Simulation summary

* orthorhombic RhNi3La4 (space group #25): r2SCAN shear modulus 13.8 GPa, Young's modulus 38.4 GPa, Poisson ratio 0.39, density 7.54 g/cm³, hydrostatic bulk modulus 59.1 GPa, universal anisotropy index 2.7
* LiCuF3 (space group Cc): r2SCAN nearest neighbours (Cu–F) 1.88 Å, nearest neighbours (Li–F) 1.90 Å